Computed values

Task: estimate the r2SCAN ΔSCF on r2SCAN+rVV10 geometries result for an O atom (bonded to C, and to Ti of the surface) of intact adsorbed benzaldehyde on bare TiN(100) (coverage 0.86 per nm²) (remark: not checked against measurements).
Answer: core-level O 1s binding-energy shift (relative to O bonded to C in gaseous benzaldehyde, after adding the adsorbate-free surface's work function) -3.63 eV, initial-state part of the O 1s shift (relative to O bonded to C in gaseous benzaldehyde, after adding the adsorbate-free surface's work function) -0.94 eV and final-state (screening) part of the O 1s shift (relative to O bonded to C in gaseous benzaldehyde, after adding the adsorbate-free surface's work function) -2.69 eV

Task: estimate the r2SCAN result for an O atom (bonded to 4 Zn; to 3 Zn without the defect; 3.45 Å from the defect) at an O vacancy (charge 0; the missing O was bonded to 2 In and 2 Zn; nearest metals In at 2.0 Å, In at 2.2 Å, Zn at 2.6 Å, Zn at 3.1 Å and In at 3.7 Å) in amorphous InGaZnO_x (In/Ga/Zn molar ratio 2/1/2) (remark: such values missed their lab check; a learned potential made the glass; it may ionize in a larger cell).
Answer: quadrupole coupling C_Q of ¹⁷O 4.02 MHz and field-gradient asymmetry η 0.50

Q: What does LAK ΔSCF on r2SCAN geometries give for a Zn atom (with a share of the trapped electrons; neighbours O at 1.90 and 1.94 Å; nearest metal Ga at 2.57 Å; 1.44 Å from the defect) at an O vacancy (charge 0; the missing O was bonded to 1 In, 1 Ga and 1 Zn; nearest metals Zn at 1.4 Å, Ga at 1.7 Å, In at 1.9 Å, Zn at 2.8 Å and Zn at 3.4 Å) in low-density amorphous structure of InGaZnO<sub>4</sub> at 5.53 grams per cubic centimetre (remark: not checked against measurements; a learned potential made the glass)?
A: The core-level Zn 2p binding-energy shift (relative to its element's mean in the defect-free film) is 0.36 eV.

Task: estimate the optB88-vdW//rev-vdW-DF2 result for CH<sub>3</sub>N(CH<sub>2</sub>)CH<sub>3</sub>_ads on molybdenum (110) (remark: the same calculation in rev-vdW-DF2 missed its lab check).
Answer: formation energy (against CH4(g), NH3(g) and H2(g)) 1.42 eV

Task: estimate the ωB97M-V without VV10//ωB97X-D3(BJ) result for gaseous SeHMe (name: hydrido(methyl)selenium) (remark: not checked against measurements).
Answer: mean static electronic polarizability 6.51 Å³

Task: estimate the ωB97X-D3(BJ) result for gaseous ZrMeCl3⁺ (doublet, cation of: trichloro(methyl)zirconium).
Answer: zero-point energy 0.989 eV, lowest harmonic wavenumber 60 cm-1 and highest harmonic wavenumber 3222 cm-1

Task: estimate the rev-vdW-DF2 result for an ordered monolayer of the thiol C8H18S (R-SH → RS* + ½ H2, R = octyl) on bare Ta(110) (remark: not checked against measurements; a small difference, which magnifies errors).
Answer: reaction energy per added molecule (on going from 3.72 to 4.35 per nm², negative if favourable) -3.2 eV and reaction energy per added molecule (on going from 4.35 to 5.21 per nm², negative if favourable) -2.3 eV

Task: estimate the transition-state theory on r2SCAN+rVV10 result for the reaction O-H* + TiCl4 → O-TiCl3* + HCl at a full inhibitor layer of acetic acid (bound by AcOH + OH* → C2H3O2* + H2O; 3.4 per nm²) on amorphous SiO<sub>2</sub> with 4.1 OH/nm² (10 Pa gas pressure, 1.45 nm² cell) (remark: not checked against measurements; one patch of a glass that a learned potential made; the slab has a lower form; with estimated vibrations).
Answer: log10 of the net rate per site in s⁻¹, ignoring competing reactions (150 °C) -6.7, log10 of the net rate per site in s⁻¹, ignoring competing reactions (250 °C) -5.6 and log10 of the net rate per site in s⁻¹, ignoring competing reactions (350 °C) -4.8

Task: estimate the r2SCAN+rVV10 result for anatase TiO2 with 4 Al for Ti and 4 Sb for Ti in 8 formula units (lowest arrangement found, stress-free, space group P2/c) (remark: not checked against measurements).
Answer: effective coordination number of Sb 5.9, largest displacement of Sb from its ideal site 0.08 Å and largest displacement of O from its ideal site 0.07 Å

Task: estimate the rev-vdW-DF2 result for the band of the Si-H stretch of SiH2 bonded to two Si (2 modes per cell) at the reacting site after the step Si2H6(g) → Si2H5* + H* (at the two atoms of one dimer (bare Si and bare Si)) on clean 2×1-reconstructed Si(001) surface (2.4 nm² supercell) (remark: the product may have lower forms).
Answer: mean length of the stretching bonds 1.500 Å

Task: estimate the CCSD(T)//ωB97X-D3(BJ) result for the gas-phase dissociative ionization e⁻ + SeHMe → SeH⁺ + CH3 + 2 e⁻ (remark: not checked against measurements).
Answer: thermochemical threshold energy at 0 K 12.37 eV

Q: What does r2SCAN-D4//ωB97X-D3(BJ) give for the gas-phase ion-pair formation e⁻ + SnMe3(tBu) → SnMe3⁻ + tBu⁺ + e⁻ (remark: not checked against measurements)?
A: The thermochemical threshold energy at 0 K is 7.49 eV.